Calculated properties

rutile ZnF2 (space group P42/mnm) by RPBE => electronic contribution to the dielectric constant 2.52
rock-salt NaI by r2SCAN0 => electronic contribution to the dielectric constant 3.05; vs experiment: electronic permittivity 2.91 (NaCl structure, square of refractive index)
zincospiroffite (Zn2Te3O8) by GGA-PBEsol => electronic contribution to the dielectric constant 4.55
Be3Al2Si6O18 (space group P6/mcc) by GGA-PBEsol => electronic contribution to the dielectric constant 2.55
CaTe2O5 (space group P21/c) by HSE06 hybrid DFT => electronic contribution to the dielectric constant 3.28
BaEr2ZnO5 (barium erbium zinc oxide) (space group Pnma) by BLYP => electronic contribution to the dielectric constant 4.38
olivine LiMgPO4 by PBE+D3 => electronic contribution to the dielectric constant 2.71
wolframite-type MgWO4 by PBE+U => electronic contribution to the dielectric constant 4.24
InI (indium iodide) (space group Cmcm) by PBE0 => electronic contribution to the dielectric constant 7.38; vs experiment: electronic permittivity 7.7
rock-salt EuSe by HSE06 hybrid DFT => electronic contribution to the dielectric constant 6.03; vs experiment: electronic permittivity 5.3 (cubic)
alpha-Al2O3 (space group R-3c) by PBE0 => electronic contribution to the dielectric constant 3.03; vs experiment: electronic permittivity 3.1 (single crystal, 300 K)
BaSm2Ti4O12 (barium samarium titanium oxide) (space group Pm) by PBE+D3 => electronic contribution to the dielectric constant 6.02
c-BP by HSEsol => electronic contribution to the dielectric constant 8.40; vs experiment: electronic permittivity 8.2 (zinc-blende)
trigonal Se (space group P3221), based on the r²SCAN-rVV10 crystal structure by r2SCAN meta-GGA => electronic contribution to the dielectric constant 10.7; vs experiment: electronic permittivity 8 (in the basal plane, 298 K, crystalline)
chalcopyrite ZnSiAs2, geometry: r2SCAN by r2SCAN with independent particles and r2SCAN's gap => electronic contribution to the dielectric constant 11.2; vs experiment: electronic permittivity 10.308 (in the basal plane)
chalcopyrite ZnSnP2, geometry: r2SCAN by HSE06 hybrid DFT (remark: on the structure from r²SCAN) => electronic contribution to the dielectric constant 9.71; vs experiment: electronic permittivity 8.08 (chalcopyrite, 300 K)
cubic BAs (space group F-43m) by BLYP => electronic contribution to the dielectric constant 9.78
wurtzite AlN, at the r2SCAN+D4 geometry by r2SCAN meta-GGA => electronic contribution to the dielectric constant 4.19; vs experiment: electronic permittivity 4.6
double perovskite Ba2MgWO6 by PBE0 => electronic contribution to the dielectric constant 4.02
rock-salt CdO by PBE0 => electronic contribution to the dielectric constant 5.13; vs experiment: electronic permittivity 5.4
Sr3Ga3TaSi2O14 (space group P321) by PBE+D3 => electronic contribution to the dielectric constant 3.45
grossular garnet Ca3Al2Si3O12, based on the r²SCAN-rVV10 crystal structure by r2SCAN meta-GGA => electronic contribution to the dielectric constant 3.06
Pb5(PO4)3Cl (space group P63/m) by r2SCAN+D3 => electronic contribution to the dielectric constant 4.13
celestine (SrSO4) (space group Pnma) by B3LYP => electronic contribution to the dielectric constant 2.56
Ba2GdNbO6 (space group I4/m) by GGA-PBE => electronic contribution to the dielectric constant 4.96
inverse spinel CuFe2O4 (space group Imma) by HSEsol => electronic contribution to the dielectric constant 5.60
wurtzite CdSe, based on the r²SCAN-rVV10 crystal structure by r2SCAN+rVV10 with independent particles and HSE06's gap => electronic contribution to the dielectric constant 6.08; vs experiment: electronic permittivity 6.2
monoclinic GaTe (space group C2/m) by revPBE+D3 => electronic contribution to the dielectric constant 11.9; vs experiment: electronic permittivity 6.2
lithiophilite (LiMnPO4) by HSE06 hybrid DFT => electronic contribution to the dielectric constant 2.78
MgNb2O6 (space group Pbcn) by PBE+D3 => electronic contribution to the dielectric constant 4.89
T′-Nd2CuO4, geometry optimized at the r²SCAN+U level by r2SCAN+U with independent particles and HSE06's gap => electronic contribution to the dielectric constant 4.66
holmium orthoferrite (HoFeO3) by HSEsol => electronic contribution to the dielectric constant 5.04